First-principles data

When a (10-1)-oriented surface of AgV<sub>2</sub>F<sub>7</sub> (space group P-1, No. 2) is calculated with r2SCAN, the ΔE<sub>ads</sub>(CO) with the XC functional of this run is -1.05 eV and the intramolecular bond distance in adsorbed CO is 1.138 Å.
When a (10-110)-oriented surface of Y<sub>2</sub>AlCr<sub>2</sub>F<sub>15</sub> (space group R-3, No. 148) is calculated with r2SCAN, the ΔE<sub>ads</sub>(CO) with the XC functional of this run is -1.11 eV and the intramolecular bond distance in adsorbed CO is 1.118 Å.
We ran r2SCAN+rVV10 on the (001) surface of HfSb5Se12 (space group P-1) (slab: large) and found that its ΔE<sub>ads</sub>(CO) with the XC functional of this run is -0.67 eV.
We ran r2SCAN on the (010) surface of AgRh2F7 (space group Imma) and found that its ΔE<sub>ads</sub>(CO) with the XC functional of this run is -2.31 eV and its intramolecular bond distance in adsorbed CO is 1.132 Å.
We ran r2SCAN on a (110)-oriented surface of Mg<sub>3</sub>Co<sub>2</sub>F<sub>12</sub> (space group P-42<sub>1</sub>m, No. 113) and found that its ΔE<sub>ads</sub>(CO) with the XC functional of this run is -0.58 eV.
When a (110)-oriented surface of Mg<sub>3</sub>Cr<sub>2</sub>F<sub>12</sub> (space group P-42<sub>1</sub>m, No. 113) is calculated with r2SCAN, the ΔE<sub>ads</sub>(CO) with the XC functional of this run is -1.19 eV and the intramolecular bond distance in adsorbed CO is 1.118 Å.
When the (11-20) surface of Sc7IrBr12 (space group R-3) is calculated with r2SCAN+rVV10, the ΔE<sub>ads</sub>(CO) with the XC functional of this run is -0.65 eV and the intramolecular bond distance in adsorbed CO is 1.129 Å.
We ran r2SCAN+rVV10 on a (100)-oriented surface of ScSbSe<sub>3</sub> (space group Fddd, No. 70) (slab: large) and found that its ΔE<sub>ads</sub>(CO) with the XC functional of this run is -0.76 eV.
When a (110)-oriented surface of Mg<sub>2</sub>NiF<sub>6</sub> (space group P4<sub>2</sub>/mnm, No. 136) is calculated with r2SCAN, the ΔE<sub>ads</sub>(CO) with the XC functional of this run is -0.87 eV and the intramolecular bond distance in adsorbed CO is 1.121 Å.
We ran r2SCAN+rVV10 on a (11-20)-oriented surface of NaAuSc<sub>6</sub>I<sub>12</sub> (space group R-3, No. 148) and found that its ΔE<sub>ads</sub>(CO) with the XC functional of this run is -0.78 eV and its intramolecular bond distance in adsorbed CO is 1.127 Å.
We ran r2SCAN on a (010)-oriented surface of LuF<sub>3</sub> (space group Pnma, No. 62) and found that its ΔE<sub>ads</sub>(CO) with the XC functional of this run is -0.37 eV.
We ran r2SCAN on a (110)-oriented surface of alpha-PbO2-type MgF<sub>2</sub> and found that its ΔE<sub>ads</sub>(CO) with the XC functional of this run is -0.49 eV and its intramolecular bond distance in adsorbed CO is 1.122 Å.
When the (100) surface of Mg2HgF6 (space group P42/mnm) is calculated with r2SCAN, the ΔE<sub>ads</sub>(CO) with the XC functional of this run is -0.36 eV.
When a (11-20)-oriented surface of KBe<sub>6</sub>I<sub>13</sub> (space group R-3, No. 148) is calculated with r2SCAN+rVV10, the ΔE<sub>ads</sub>(CO) with the XC functional of this run is -0.10 eV.
When a (110)-oriented surface of Mg<sub>3</sub>Rh<sub>2</sub>F<sub>12</sub> (space group P-42<sub>1</sub>m, No. 113) is calculated with r2SCAN, the ΔE<sub>ads</sub>(CO) with the XC functional of this run is -2.52 eV.